DFT results

When ZnP (P-1) is calculated with DFT-r2SCAN, the square root of the per-axis mean-square displacement (MSD) of Zn at 298 K is 0.123 angstrom and the square root of the per-axis mean-square displacement (MSD) of P at 298 K is 0.101 angstrom.